wurtzite aluminum nitride, Hf–Sc complex (Hf_{Al}–Sc_{Al}), charge -1, spin 1, about Cs symmetry, nucleus: Al with 4 N at 1.84 to 1.89 Å, 3.24 Å from the atom with the most spin, mean of 2 alike by HSE (remark: the isotropic part lacks core polarization) -> principal ²⁷Al hyperfine value (smallest in size) 14.3 MHz, principal ²⁷Al hyperfine value (middle in size) 14.7 MHz, principal ²⁷Al hyperfine value (largest in size) 17.1 MHz